Computed values

formula; symmetry; functional; result
MgCo5Al4; P4/mmm; DFT-r2SCAN; "first-neighbor distance r(Co–Al) 2.41 Å; first-neighbor distance r(Mg–Co) 2.59 Å"
Zr2RhPd5; Pbam; DFT-r2SCAN; formation energy from the elements -0.83 eV atom⁻¹
sodium copper plutonium telluride NaCuPuTe3; No. 63; r²SCAN+rVV10; energy separation to the next valence band of the same spin 0.02 eV
intermetallic URhIn; No. 189; DFT-r2SCAN; "first-neighbor distance r(Rh–In) 2.73 Å; first-neighbor distance r(U–Rh) 3.00 Å"
potassium chromium vanadium telluride K3Cr2VTe6; No. 12; r²SCAN+rVV10; "Cr 3d partial density of states at the Fermi level per eV per Cr atom 0.069; V 3d partial density of states at the Fermi level per eV per V atom 1.46; Te 5s partial density of states at the Fermi level per eV per Te atom 0.003; Te 5p partial density of states at the Fermi level per eV per Te atom 0.15"
Y2RuCu; P4/mmm; DFT-r2SCAN; incompressibility 90 GPa
Rb3TaBr2F6; No. 12; DFT-r2SCAN; "conduction-band density-of-states effective mass 23 m_e; conduction band effective density of states N_c at 300 K 2.7e+21 per cm³; energy of the next conduction band above the lowest one 0.07 eV; effective hole mass 5.0 m_e; DOS effective mass m*_DOS (holes) 5.2 m_e; N_v at 300 K 3e+20 per cm³"
intermetallic ZrPd5Pt6; No. 71; DFT-r2SCAN; "σ_abs/V for a small spherical nanoparticle in water at λ = 400–700 nm 13 μm²/μm³; σ_abs/V for a small spherical nanoparticle in water at λ = 700–1350 nm 3.1 μm²/μm³"